Computed values

We ran DFT-HSE06 on Cr_W–V_Se complex in free-standing monolayer 2H-WSe₂ (remark: may be a broken-symmetry spin state; such sites, shapes and spins missed their lab check) and found that its total spin magnetisation (q = 0) is 2 μB, its total spin magnetisation (q = -1) is 1 μB and its total spin magnetisation (q = -2) is 2 μB.
When a Si dangling bond (backed by two Ge and one Si) with added SH near the interface of HfO2/SiO2 on Si0.75Ge0.25(001) strained to Si (0.6 Å into the Si0.75Ge0.25 from interface 4, the lower (001) face of Si0.75Ge0.25 against SiO2) is calculated with DFT-HSE06 (remark: one site in one model), the M_tot (spin) for charge state 0 is 0.00 μB.
When the oxygen vacancy after NH addition in the near-interface region of an all-amorphous SiO₂-on-InGaZnO₄ stack (model #2) (1.3 Å into the amorphous InGaZnO4 from interface 2) is calculated with DFT-HSE06 (remark: one site in one model), the M_tot (spin) for charge state +1 is 1 μB and the largest Hirshfeld-projected spin on any one atom, an N atom, charge state +1 is 0.61 μB.
We ran DFT-HSE06 on interstitial Se inside the layer of free-standing Janus 2H-WSSe monolayer (remark: the same atoms are lower as another defect; such sites, shapes and spins missed their lab check) and found that its total spin magnetisation (q = +2) is 0.0 μB, its total spin magnetisation (q = +1) is 1 μB and its total spin magnetisation (q = 0) is 0.0 μB.
When V_N near the SiO₂/Si₃N₄ interface (1.1 Å into the amorphous SiO2 from interface 1, at a site bonded to 3 Si) is calculated with DFT-HSE06 (remark: one site in one model; the defect moves or rebonds away from this site), the M_tot (spin) for charge state +1 is 0.00 μB and the smallest Si-Si interatomic distance across the vacant site (charge state +1) is 2.93 Å.
When Si substituting for Ga, with H added, near the a-Al₂O₃/a-InGa₃Zn₂O₈ interface (2.0 Å into the amorphous InGa3Zn2O8 from interface 1) is calculated with DFT-HSE06 (remark: one site in one model), the M_tot (spin) for charge state 0 is 0.00 μB.
We ran rev-vdW-DF2 on r2SCAN+rVV10 geometries on an individual H₂S molecule on an unsupported graphene monolayer containing a single-ring six-vacancy cluster with 6 N_C substitutions on its rim (at the transition state for passing through) (remark: the molecule can also react with the sheet) and found that its total magnetic moment is 0.87 μB.
When a regular Si-Si bond near the interface of SiO2 on Si(001) (1.6 Å into the Si from interface 2, at a site bonded to 1 O + 3 Si) is calculated with DFT-HSE06 (remark: one site in one model), the M_tot (spin) for charge state 0 is 0.00 μB and the smallest Si-Si interatomic distance across the vacant site (charge state 0) is 2.31 Å.
We ran DFT-HSE06 on interstitial H near the interface of Si4O5N2 on Si(001) (0.4 Å into the Si from interface 2, bonded to 1 Si at charge +1, bonded to 1 Si at charge -1) (remark: one site in one model) and found that its M_tot (spin) for charge state +1 is 0.00 μB, its closest-neighbor bond length of the H atom, to Si, charge state +1 is 1.478 Å and its IAO charge of the H atom, charge state +1 is -0.10 e.
We ran DFT-HSE06 on substitutional W on the Mo site with an adjacent H adatom in freestanding single-layer 2H-MoS₂ (remark: such sites, shapes and spins missed their lab check) and found that its total spin magnetisation (q = 0) is 1 μB, its d(W–S) to the nearest neighbour at q = 0 is 2.39 Å, its net atomic charge of W from Bader analysis, charge state 0 is 1.50 e, its d(H–S) to the nearest neighbour at q = 0 is 1.38 Å, its height of the H atom above the outermost atomic plane (q = 0) is 1.11 Å and its net atomic charge of H from Bader analysis, charge state 0 is 0.03 e.
When V_N near the SiO₂/GaN(1-100) interface (6.2 Å into the GaN from interface 2, at a site bonded to 4 Ga) is calculated with DFT-HSE06 (remark: one site in one model), the M_tot (spin) for charge state +3 is 0.00 μB and the smallest Ga-Ga interatomic distance across the vacant site (charge state +3) is 3.83 Å.
When one Br atom on free-standing monolayer h-BN with a four-atom hole (one N and its three neighbours) whose 6 rim atoms are replaced by O (where it lands) is calculated with HSE06-D3(BJ) on r2SCAN+rVV10 geometries, the total magnetic moment is 1 μB and the calculated Γ-point band gap (68-atom sheet supercell) is 1.56 eV.